First-principles data

Rb5YBi4Te2Se8 (space group R-3m) by r²SCAN+rVV10 -> formation energy from the elements -1.1 eV atom⁻¹
FeSi15H14 (space group P3) by DFT-r2SCAN -> calculated E_gap 1.6 eV
Mg3Hg4Si3S13 (space group P-43n), (211) surface by r²SCAN+rVV10 -> specific surface energy 0.2 J/m²
Tl4CaTe3 (space group I4/mcm) by r²SCAN+rVV10 -> volume 32 Å3/atom
Ba3In2Te4 (space group P-3m1), Te vacancy by the study of a defect (r²SCAN+rVV10, against HSE06's band edges) -> defect formation energy E_f (EF at midgap, most favorable chemical potentials) 2.26 eV
NbXeF7 (space group P21/c) by r²SCAN+rVV10 -> stabilisation energy of the self-trapped hole relative to the delocalised hole 1.27 eV, hole polaron level depth (ε_pol − E_VBM) 3.47 eV
CuMgZnAlS4 (space group I-4) by DFT-r2SCAN -> formation energy from the elements -1.1 eV atom⁻¹
CaAcSi2 (space group Amm2) by DFT-r2SCAN -> formation energy from the elements -0.6 eV atom⁻¹